1. oxidation of the Si–Ge bond in the SiGe cluster model SiH2(OH)-Ge(GeH3)3 by HO2⁻ in water, 3 further explicit waters, etchant at 1 mol/L, multistep oxidation: ωB97M-V/C-PCM//B3LYP-D4 (remark: this method missed its lab check; the change with temperature is unreliable; ωB97M-V's barriers for Ge and SiGe are far above those from measured etch rates) log10(k_Eyring/s⁻¹) per bond at 80 °C with 1 mol/L etchant 8.5
2. chlorinated (-111)-oriented slab of monoclinic HfO2 with 9.2 × 10¹⁴ chlorine atoms per cm², reaction Hf* + 4 Cl* + 2 Hdmae(g) → Hf vacancy + HfCl2(dmae)2(g) + 2 HCl(g) (dmae = 2-dimethylaminoethoxide) at a top Hf atom (originally bonded to 4 O and 3 Cl), 1.31 nm² cell: ωB97M-V//r2SCAN+rVV10 (remark: r2SCAN+rVV10 missed its lab check on which materials etch; includes the strain of a crowded layer; may include a rearrangement of the surface) overall reaction energy per removed atom 0.82 eV
3. gaseous BH2(CF3), name: (trifluoromethyl)borane: B2GP-PLYP-D3(BJ)//ωB97X-D3(BJ) vertical ionisation energy (VIE) 13.00 eV, adiabatic ionization potential 11.57 eV
4. gaseous SnF4, name: tin tetrafluoride: binary-encounter-Bethe (BEB) theory on Hartree-Fock orbitals with an ωB97M-V threshold (remark: not checked against measurements) electron energy at which the ionization cross section peaks 116 eV
5. GaInO4Zn in R3m, no. 160, substitutional yttrium impurity at the zinc site, ordered model, charge +1, no free-carrier scattering, 1e20 defects/cm³, averaged over directions: PBEsol (partly with r2SCAN force constants) + T-matrix and Boltzmann transport (remark: the same calculation in r2SCAN missed its lab check on dopants that give free carriers; the defect's scattering is probably a little low; the real, disordered material conducts heat much less well) lattice thermal conductivity κL at 200 K 31.3 W m⁻¹ K⁻¹, lattice thermal conductivity κL at 400 K 14.1 W m⁻¹ K⁻¹, lattice thermal conductivity κL at 600 K 9.12 W m⁻¹ K⁻¹
6. Se substituting for N in free-standing single-layer h-BN: rev-vdW-DF2 (remark: such values missed their lab check) (+/0) donor level above the valence band 2.20 eV, position of the +1/0 defect transition level relative to E_vac -3.77 eV, (0/−) acceptor level above the valence band 3.65 eV, position of the 0/-1 defect transition level relative to E_vac -2.33 eV
7. diamond-structure Ge (Fd-3m) in which B replaces 1.56% of the atoms (N_B = 6.8×10²⁰ cm⁻³), periodic array of neutral dopants, at the undoped r2SCAN lattice, no spin-orbit coupling, conduction band edge taken at L: TASK on r2SCAN geometries (remark: the same calculation in HSE06 missed its lab check) shift of the absorption edge to higher energy 0.627 eV, m*h,opt 0.270 m_0, bare plasma energy 1.87 eV
8. polar o-phase (Pca21) Hf0.5Zr0.5O2 (011) film with 8 layers of metal ions and vacuum on both sides, polar axis c, Hf and Zr in alternate planes, with 1 × (O²⁻ added on the positive face and O²⁻ taken off on the negative face) per 37 Å² cell: r2SCAN+rVV10 (remark: not checked against measurements; it may have no barrier to the lower form; only metastable) bulk-referenced out-of-plane strain between cation planes 7 and 8 (labeled from the face with positive bound polarization charge) -4.8 %
9. fluorinated β-Ga2O3(010) with 11.6 F/nm², reaction Ga* + F* + Ga(NMe2)3(g) → Ga(NMe2)* + GaF(NMe2)2(g) at a top Ga atom (originally bonded to 3 F and 2 O), 1.37 nm² cell: r2SCAN+rVV10 (remark: not checked against measurements; the surface is metastable, as it has a lower form) reaction energy ΔE for taking up the ligand -1.21 eV
10. perovskite GdScO3, stress-free, space group Pnma, pseudocubic axes a ≤ b ≤ c: PBEsol on r2SCAN+rVV10 geometries (remark: this method missed its lab check) a-axis high-frequency permittivity ε∞ 4.67, clamped-ion permittivity along the b axis 4.93, optical-frequency dielectric constant for E ∥ c 4.93
11. single Ru adatom on the hcp Ru (11-20) surface, ideal cut: RPBE (remark: the same calculation in r2SCAN missed its lab check; uses lower magnetic states in which it wasn't relaxed; this ideal face wouldn't be stable in equilibrium) migration energy Em for motion along [001] 0.75 eV, migration barrier perpendicular to [001] 1.27 eV
12. gas-phase dissociation acac → CH3C(O)CHCO + CH3, parent molecule: the neutral radical of the acetylacetonato ligand: B2GP-PLYP-D3(BJ)//ωB97X-D3(BJ) (remark: not checked against measurements) bond dissociation energy at 0 K 1.05 eV
13. amorphous TiO2 film surface with an areal OH density of 4.1/nm², HfCl4 adsorbed on a full inhibitor layer of butanethiol (bound by BuSH + OH* → C4H9S* + H2O; 2.7 per nm²), 1.46 nm² cell: transition-state theory on ωB97M-V//r2SCAN+rVV10 (remark: not checked against measurements; one patch of a glass that a learned potential made; with estimated vibrations) activation energy for molecular desorption from the Arrhenius equation at 250 °C 2.22 eV, 150 °C rate constant for desorption as the intact molecule, as log10(k/s⁻¹) -8.6, 250 °C rate constant for desorption as the intact molecule, as log10(k/s⁻¹) -3.6, 350 °C rate constant for desorption as the intact molecule, as log10(k/s⁻¹) -0.1
14. reaction Ni(Me-amd)2* → Ni(CH3NC(CH3)NCH2)(Me-amd)* + H* on Ni/Si-terminated NiSi(111), Me-amd: N,N'-dimethylacetamidinate: rev-vdW-DF2 (remark: this method puts whole depositions too far uphill) energy change of the surface reaction, each species adsorbed on its own -1.02 eV
15. La in place of Zr in a stack of (010) monoclinic ZrO2 between (001) TiN electrodes, 10.7 Å from the electrode's outer plane at interface 2, in the monoclinic ZrO2, at a site bonded to 7 O, 9.2×10¹³ per cm²: hybrid DFT (HSE06) (remark: one site in one model) defect charge state in electronic equilibrium with the electrode -1 e, defect-to-electrode electron transfer (Bader charge analysis) -0.37, closest-neighbor bond length of the La atom, to O 2.28 Å, Bader effective charge of the La atom (negative = electrons gained) 2.18 e
16. gas-phase reaction SnMe3(OH) → SnMe2(OH) + Me: CCSD(T)//PBE0-D3(BJ) bond dissociation enthalpy at 298 K 290.1 kJ mol⁻¹
17. amorphous SiCN:H dielectric whose H atomic fraction is 39% (represented by Si36N22C28H54), reaction Si-H + NH3 → Si-NH2 + H2 of one molecule with one Si-H bond, at one 1.49 Å bond picked for a low transition state, with the attacked Si bonded to 1 H, 1 N and 2 C, and the leaving H to 1 Si: transition-state theory on r2SCAN+rVV10 (remark: not checked against measurements; the glass is a bond-switching model; may be several orders of magnitude too high; the highest of 2 saddles; no tunnelling or back reaction) log₁₀ k (k in s⁻¹, from the reactant complex, 25 °C) -15.8, log10 of the number of reactions per bond per second at 25 °C when equilibrated with the gas at 1 bar -15.8
18. gaseous RuMe(CO)2⁻, anion of: dicarbonyl(methyl)ruthenium: ωB97M-V//ωB97X-D3(BJ) spin multiplicity of the ground state 1
19. gas-phase dissociative ionization e⁻ + Ga(CH2tBu)Cl2 → Ga(CH2tBu)Cl⁺ + Cl + 2 e⁻: B2GP-PLYP-D3(BJ)//ωB97X-D3(BJ) (remark: not checked against measurements) thermodynamic threshold (T = 0 K) 10.87 eV
20. α-Al2O3, complex formed by a substitutional carbon impurity at the aluminum site and a substitutional gallium impurity at the aluminum site, charge +1, C1 symmetry, local vibrational mode: the highest of 3: DFT (r2SCAN) kinetic energy distribution (KED) fraction for the C atom in the defect 0.75, fraction of the mode's kinetic energy on one O atom 1.29 Å from the defect C atom 0.14, fraction of the mode's kinetic energy on one O atom 1.30 Å from the defect C atom 0.06, angle of the mode eigenvector to the crystallographic c axis at the defect's carbon atom 89 deg
21. perovskite-phase PbTiO3, (001) film at +2% biaxial strain, space group Amm2, pseudocubic axes a ≤ b: r2SCAN+rVV10 (remark: not checked against measurements) avg. Ti polar shift ∥ a 0.222 Å, average polar displacement of Ti along b 0.222 Å, mean polar displacement Δ_Ti along c 0.000 Å
22. C-decorated coherent Rh(111)/Ru(0001) interface, one solute atom per 0.75 nm², matched at 1:1 surface cells, rotated by 0°, Ru strained by -0.6% and -0.6%: RPBE (remark: the same calculation in r2SCAN missed its lab check; an idealized interface, with no sites tried inside the Ru; the conductor would break within itself first) ΔW_sep per solute atom (Rice-Wang), solute on the Ru fracture surface, negative for embrittlement -0.78 eV
23. HCl adsorbed on Al/Co-terminated CoAl(110): r2SCAN+rVV10//rev-vdW-DF2 (remark: the same calculation in rev-vdW-DF2 missed its lab check; the slab's lower magnetic state isn't used) E_ads (negative if bound) -0.26 eV
24. electron-impact ion-pair formation from gas-phase InH3(AsH3) giving InH2(AsH3)⁺ and H⁻: ωB97M-V//ωB97X-D3(BJ) (remark: not checked against measurements) thermodynamic threshold (T = 0 K) 8.22 eV